DFT results

2H delafossite CuAlO₂, Pb(Al) defect, 12.5% Pb substitution by SOGGA (remark: doubtful) => total spin moment ms of the cell 0.127 μB, max. atomic spin moment ms 0.028 μB
HgC₄N₂H₄Br₂ in C2/m, #12, neutral C(N) defect, supercell size: 26 atoms by mTASK => total spin moment ms of the cell 1 μB, max. atomic spin moment ms 0.365 μB
InCuFe2Se4 in I-42m, neutral In interstitial, 32-atom cell by SOGGA11 (remark: doubtful) => total spin moment ms of the cell 0.330 μB, max. atomic spin moment ms 2.963 μB
Hf3Si3N8 in C2, neutral N vacancy (site 3 of 4), 28-atom cell by PBEsol (remark: doubtful: the moment doesn't fit the electron count, so bands are partly filled on this k-mesh) => total spin moment ms of the cell 0.777 μB, max. atomic spin moment ms 0.215 μB
Ba1 P3 Pt2 in P2₁/c, #14, Co(Pt) defect (site 1 of 3), 1-in-8 replacement by LDA (remark: doubtful) => total spin moment ms of the cell 0.465 μB, max. atomic spin moment ms 0.319 μB
As2 Sn2 Te5 in P3̄m1, #164, Cl(Te) defect (next to 3 As and 3 Sn), 1-in-20 replacement by LDA (remark: doubtful) => total spin moment ms of the cell 0.163 μB, max. atomic spin moment ms 0.008 μB
Ba1 F5 I1 Sn2 in Pmma, #51, neutral V(Ba) defect, supercell size: 36 atoms by DD-RSH-CAM (remark: doubtful: a hybrid seldom loses a moment, so this one has probably kept a false state from its start) => total spin moment ms of the cell 0.000 μB, max. atomic spin moment ms 0.000 μB
Ba1 F6 Os1 in R3̄m, #166, Y(Ba) defect, 1-in-4 replacement by r2SCAN => total spin moment ms of the cell 7 μB, max. atomic spin moment ms 1.152 μB